Simulation summary

G₀W₀@PBEsol gives Fe₃Rh (No. 225) a PBEsol+G0W0 quasiparticle lifetime of electrons 2 eV above the Fermi level of 3.4 fs, an electron IMFP at 2 eV from PBEsol-based G0W0 of 1.2 nm, an electron IMFP at 5 eV from PBEsol-based G0W0 of 1.1 nm, a hole lifetime at 2 eV (G0W0 on PBEsol) of 3.6 fs, a hole IMFP at 2 eV from PBEsol-based G0W0 of 0.8 nm and a ratio of majority-spin to minority-spin electron inelastic mean free paths at 2 eV (G0W0 on PBEsol) of 23.5.
G₀W₀@PBEsol predicts that Fe₂CoNi (No. 47) has a PBEsol+G0W0 quasiparticle lifetime of electrons 2 eV above the Fermi level of 2.2 fs, an electron IMFP at 2 eV from PBEsol-based G0W0 of 1.5 nm, an electron IMFP at 5 eV from PBEsol-based G0W0 of 1.2 nm, a hole lifetime at 2 eV (G0W0 on PBEsol) of 3.2 fs, a hole IMFP at 2 eV from PBEsol-based G0W0 of 0.5 nm and a ratio of majority-spin to minority-spin electron inelastic mean free paths at 2 eV (G0W0 on PBEsol) of 19.1.
G₀W₀@PBEsol predicts that Rh₂Pt (No. 71) (start: PBEsol) has a PBEsol+G0W0 quasiparticle lifetime of electrons 2 eV above the Fermi level of 3.7 fs, an electron IMFP at 2 eV from PBEsol-based G0W0 of 4.6 nm, a hole lifetime at 2 eV (G0W0 on PBEsol) of 2.6 fs, a hole IMFP at 2 eV from PBEsol-based G0W0 of 1.2 nm and an electron IMFP at 5 eV from PBEsol-based G0W0 of 2.4 nm.
G₀W₀@PBEsol predicts that Fe₂Ni (No. 164) has a PBEsol+G0W0 quasiparticle lifetime of electrons 2 eV above the Fermi level of 2.7 fs, an electron IMFP at 2 eV from PBEsol-based G0W0 of 0.8 nm, an electron IMFP at 5 eV from PBEsol-based G0W0 of 1.1 nm, a hole lifetime at 2 eV (G0W0 on PBEsol) of 2.5 fs, a hole IMFP at 2 eV from PBEsol-based G0W0 of 0.5 nm and a ratio of majority-spin to minority-spin electron inelastic mean free paths at 2 eV (G0W0 on PBEsol) of 23.4.
G₀W₀@PBEsol gives Fe₂CoIr (No. 225) a PBEsol+G0W0 quasiparticle lifetime of electrons 2 eV above the Fermi level of 2.1 fs, an electron IMFP at 2 eV from PBEsol-based G0W0 of 1.5 nm, an electron IMFP at 5 eV from PBEsol-based G0W0 of 1.1 nm, a hole lifetime at 2 eV (G0W0 on PBEsol) of 4.4 fs, a hole IMFP at 2 eV from PBEsol-based G0W0 of 0.8 nm and a ratio of majority-spin to minority-spin electron inelastic mean free paths at 2 eV (G0W0 on PBEsol) of 17.8.
G₀W₀@PBEsol gives Ta₂WRe (No. 225) (start: PBEsol) a PBEsol+G0W0 quasiparticle lifetime of electrons 2 eV above the Fermi level of 22.3 fs, an electron IMFP at 2 eV from PBEsol-based G0W0 of 12.0 nm, a hole lifetime at 2 eV (G0W0 on PBEsol) of 8.1 fs, a hole IMFP at 2 eV from PBEsol-based G0W0 of 3.2 nm and an electron IMFP at 5 eV from PBEsol-based G0W0 of 1.4 nm.
G₀W₀@PBEsol predicts that CoNi₂ (No. 71) has a PBEsol+G0W0 quasiparticle lifetime of electrons 2 eV above the Fermi level of 2.9 fs, an electron IMFP at 2 eV from PBEsol-based G0W0 of 3.1 nm, an electron IMFP at 5 eV from PBEsol-based G0W0 of 1.8 nm, a hole lifetime at 2 eV (G0W0 on PBEsol) of 1.8 fs, a hole IMFP at 2 eV from PBEsol-based G0W0 of 0.4 nm and a ratio of majority-spin to minority-spin electron inelastic mean free paths at 2 eV (G0W0 on PBEsol) of 7.9.
G₀W₀@PBEsol gives Fe₂Zn (No. 63) (start: PBEsol) a PBEsol+G0W0 quasiparticle lifetime of electrons 2 eV above the Fermi level of 3.0 fs, an electron IMFP at 2 eV from PBEsol-based G0W0 of 1.2 nm, a hole lifetime at 2 eV (G0W0 on PBEsol) of 2.8 fs, a hole IMFP at 2 eV from PBEsol-based G0W0 of 0.5 nm, an electron IMFP at 5 eV from PBEsol-based G0W0 of 1.1 nm and a ratio of majority-spin to minority-spin electron inelastic mean free paths at 2 eV (G0W0 on PBEsol) of 18.4.